DFT results

Within transition-state theory on r2SCAN+rVV10, the reaction Si-O + NH3 → Si-NH2 + H-O of one molecule with one Si-O bond in a-SiOₓ (x = 1.5, Si₄₄O₆₆ model) (cleavage of one 1.63 Å bond selected for a low-lying TS, attacked Si coordinated to 3 O and 1 Si, departing O to 2 Si, bond angle 157° at that O) (remark: not checked against measurements; the glass is a bond-switching model; the highest of 2 saddles; a higher saddle may lie on the way; no tunnelling or back reaction) is found to have a lg A at 900 °C (prefactor A in s⁻¹, incl. ZPVE contribution) of 11.6.

Within transition-state theory on r2SCAN+rVV10, the reaction As-As + H2 → As-H + H-As of one molecule with one As-As bond in amorphous As2Se3 (at one 2.54 Å bond picked as typical, with the attacked As bonded to 2 Se and 1 As, and the leaving As to 2 Se and 1 As at angles of 86° and 96° to the bond) (remark: not checked against measurements; a learned potential made the glass; no tunnelling or back reaction) is found to have a lg A at 900 °C (prefactor A in s⁻¹, incl. ZPVE contribution) of 11.9.

Within transition-state theory on r2SCAN+rVV10, the reaction Si-Si + H2S → Si-SH + H-Si of one molecule with one Si-Si bond in amorphous hydrogenated silicon carbide (a-SiC:H) containing 42 at.% hydrogen (Si₄₀C₄₄H₆₀ model) (one representative bond, r = 2.39 Å, attacked atom Si (neighbors H ×1, C ×2, Si ×1), leaving atom Si (neighbors C ×2, Si ×2, angles to the bond 95°/115°/130°)) (remark: not checked against measurements; the glass is a bond-switching model; other bonds change too; no tunnelling or back reaction) is found to have a lg A at 25 °C (prefactor A in s⁻¹, incl. ZPVE contribution) of 14.4, a log₁₀ k (k in s⁻¹, from the reactant complex, 400 °C) of -5.9, a log10 of the rate in s⁻¹, normalized per bond, at the equilibrium gas loading for 1 bar and 400 °C of -17.3, a lg A at 400 °C (prefactor A in s⁻¹, incl. ZPVE contribution) of 13.6, a log₁₀ k (k in s⁻¹, from the reactant complex, 900 °C) of 2.2 and a log10 of the rate in s⁻¹, normalized per bond, at the equilibrium gas loading for 1 bar and 900 °C of -7.6.

Within transition-state theory on r2SCAN+rVV10, the reaction Ge-Se + H2S → Ge-SH + H-Se of one molecule with one Ge-Se bond in non-crystalline GeSe₂ (at a typical Ge–Se–Ge linkage of 102°, breaking bond 2.36 Å, target Ge bonded to 4 Se, leaving Se to 2 Ge) (remark: not checked against measurements; a learned potential made the glass; no tunnelling or back reaction) is found to have a lg A at 25 °C (prefactor A in s⁻¹, incl. ZPVE contribution) of 13.4, a log₁₀ k (k in s⁻¹, from the reactant complex, 400 °C) of 8.3, a log10 of the rate in s⁻¹, normalized per bond, at the equilibrium gas loading for 1 bar and 400 °C of -3.2, a lg A at 400 °C (prefactor A in s⁻¹, incl. ZPVE contribution) of 12.6, a log₁₀ k (k in s⁻¹, from the reactant complex, 900 °C) of 9.9 and a log10 of the rate in s⁻¹, normalized per bond, at the equilibrium gas loading for 1 bar and 900 °C of 0.2.

Within transition-state theory on r2SCAN+rVV10, the reaction Si-O + H2S → Si-SH + H-O of one molecule with one Si-O bond in a-SiOCN (11 at.% H, Si₄₀O₄₀N₁₈C₁₀H₁₄ supercell) (at one 1.68 Å bond picked for a low product, with the attacked Si bonded to 2 O, 1 N and 1 C, and the leaving O to 2 Si at an angle of 153° to the bond) (remark: not checked against measurements; the glass is a bond-switching model; no tunnelling or back reaction) is found to have a lg A at 900 °C (prefactor A in s⁻¹, incl. ZPVE contribution) of 11.4.

Within transition-state theory on r2SCAN+rVV10, the reaction Si-N + CH3OH → Si-OCH3 + H-N of one molecule with one Si-N bond in a-SiBCN (8 at.% H, Si₂₈B₂₄N₅₄C₈H₁₀ supercell) (for one representative 1.78 Å Si–N bond, attacked Si coordinated by 4 N, leaving N by 3 Si, at 111° and 122° to the breaking bond) (remark: not checked against measurements; the glass is a bond-switching model; other bonds change too; no tunnelling or back reaction) is found to have a lg A at 25 °C (prefactor A in s⁻¹, incl. ZPVE contribution) of 14.7, a lg A at 400 °C (prefactor A in s⁻¹, incl. ZPVE contribution) of 13.8 and a lg A at 900 °C (prefactor A in s⁻¹, incl. ZPVE contribution) of 13.5.

The reaction Ge-Ge + NH3 → Ge-NH2 + H-Ge of one molecule with one Ge-Ge bond in non-crystalline GeSe (typical homopolar bond of 2.6 Å, target Ge with 3 Se and 1 Ge neighbours, departing Ge with 2 Se and 1 Ge making 94° and 103° with the bond) was studied in transition-state theory on r2SCAN+rVV10 (remark: not checked against measurements; a learned potential made the glass; other bonds change too; includes the molecule's move from another atom, where it may react more easily; the attacked bond doesn't fully break; no tunnelling or back reaction), where its lg A at 25 °C (prefactor A in s⁻¹, incl. ZPVE contribution) equals 15.9, its log₁₀ k (k in s⁻¹, from the reactant complex, 400 °C) equals 0.0, its lg A at 400 °C (prefactor A in s⁻¹, incl. ZPVE contribution) equals 14.3, its log₁₀ k (k in s⁻¹, from the reactant complex, 900 °C) equals 5.7 and its lg A at 900 °C (prefactor A in s⁻¹, incl. ZPVE contribution) equals 13.9.

The reaction Si-CH3 + CH3OH → Si-OCH3 + CH4 of one molecule with one Si-CH3 bond in organosilicate glass (SiCOH) with one methyl group to three Si (modelled as Si30C10O55H30) (at one 1.84 Å bond picked as typical, with the attacked Si bonded to 3 O and 1 C, and the leaving C to 3 H and 1 Si at angles of 109°, 111° and 112° to the bond) was studied in transition-state theory on r2SCAN+rVV10 (remark: not checked against measurements; the glass is a bond-switching model; no tunnelling or back reaction), where its lg A at 900 °C (prefactor A in s⁻¹, incl. ZPVE contribution) equals 13.1.

Within transition-state theory on r2SCAN+rVV10, the reaction Si-CH3 + HBr → Si-Br + CH4 of one molecule with one Si-CH3 bond in porous carbon-doped oxide (SiCOH) with a methyl-to-silicon ratio of 2:3 (Si₂₇C₁₈O₄₅H₅₄ supercell) (single typical site: bond length 1.84 Å, Si under attack with 3 O and 1 C neighbors, departing C with 3 H and 1 Si neighbors and angles to the bond of 110°, 111° and 112°) (remark: not checked against measurements; the glass is a bond-switching model; no tunnelling or back reaction) is found to have a lg A at 900 °C (prefactor A in s⁻¹, incl. ZPVE contribution) of 12.3.

Within transition-state theory on r2SCAN+rVV10, the reaction Ga-O + H2O → Ga-OH + H-O of one molecule with one Ga-O bond in amorphous InGaZnO4 (at one 1.84 Å bond picked as typical, with the attacked Ga bonded to 4 O, and the leaving O to 2 Ga and 1 Zn at angles of 118° and 122° to the bond) (remark: not checked against measurements; a learned potential made the glass; other bonds change too; includes the molecule's move from another atom, where it may react more easily; the attacked bond doesn't fully break; no tunnelling or back reaction) is found to have a lg A at 25 °C (prefactor A in s⁻¹, incl. ZPVE contribution) of 14.6, a lg A at 400 °C (prefactor A in s⁻¹, incl. ZPVE contribution) of 13.7 and a lg A at 900 °C (prefactor A in s⁻¹, incl. ZPVE contribution) of 13.5.

The reaction Si-O + HCl → Si-Cl + H-O of one molecule with one Si-O bond in borophosphosilicate glass (Si₂₈B₆P₄O₇₅, B:P:Si = 3:2:14) (breaking one 1.6 Å bond picked to give a low-energy product, where the target Si has 4 bonds to O and the outgoing O has 1 to B and 1 to Si, meeting at 140°) was studied in transition-state theory on r2SCAN+rVV10 (remark: not checked against measurements; the glass is a bond-switching model; rough, as the saddle's unstable mode wasn't resolved; no tunnelling or back reaction), where its lg A at 900 °C (prefactor A in s⁻¹, incl. ZPVE contribution) equals 11.7.